DFT results

Compound	Theory	Remark	Volumetric mass density [g cm⁻³]	experimental value
rock salt CoO	PBE	not the ground state; doubtful	6.515	density = 6.45 g/cm³ (fcc)